Calculated properties

When MgLaCo2P2 (space group P-3m1) is calculated with DFT (r2SCAN), the softest optical mode frequency at q = 0 (negative if unstable) is 104.2 cm^-1.